Calculated properties

## Pca2₁ Hf$_{0.5}$Zr$_{0.5}$O$_{2}$ with 3.12% Ca on cation sites, compensated by vacancies on 1.56% of O sites, clamped to the polar phase's (001) plane at -3% biaxial strain, in its own lowest orientation, one quasi-random Zr16Hf15CaO63 cell
LDA results
remark: not checked against measurements
pseudocubic short-axis length: 4.851 Å
pseudocubic lattice parameter b$_{pc}$, with a$_{pc}$ ≤ b$_{pc}$ ≤ c$_{pc}$: 5.043 Å
max(a$_{pc}$, b$_{pc}$, c$_{pc}$): 5.264 Å

## non-polar orthorhombic (Pbcn) HfO2 with Mg on 3.12% of the cation sites and compensating vacancies on 1.56% of the O sites, clamped to the polar phase's (001) plane at -2% biaxial strain, in its own lowest orientation, one quasi-random Hf31MgO63 cell
r2SCAN results
remark: not checked against measurements
pseudocubic short-axis length: 4.927 Å
pseudocubic lattice parameter b$_{pc}$, with a$_{pc}$ ≤ b$_{pc}$ ≤ c$_{pc}$: 5.134 Å
max(a$_{pc}$, b$_{pc}$, c$_{pc}$): 5.744 Å

## monoclinic (P21/c) ZrO2 with Ni on 3.12% of the cation sites and compensating vacancies on 1.56% of the O sites, stress-free, one quasi-random Zr31NiO63 cell
r2SCAN+rVV10 results
remark: not checked against measurements
pseudocubic short-axis length: 5.137 Å
pseudocubic lattice parameter b$_{pc}$, with a$_{pc}$ ≤ b$_{pc}$ ≤ c$_{pc}$: 5.209 Å
max(a$_{pc}$, b$_{pc}$, c$_{pc}$): 5.308 Å

## tetragonal (P42/nmc) HfO$_{2}$:La with La at a cation-site fraction of 12.5% and compensating V_O at an O-site fraction of 3.12%, stress-free, one quasi-random Hf28La4O62 cell
r2SCAN results
remark: not checked against measurements; the tetragonal cell is distorted, and is tetragonal only on average; nearer to cubic than to tetragonal
pseudocubic short-axis length: 5.153 Å
pseudocubic lattice parameter b$_{pc}$, with a$_{pc}$ ≤ b$_{pc}$ ≤ c$_{pc}$: 5.154 Å
max(a$_{pc}$, b$_{pc}$, c$_{pc}$): 5.206 Å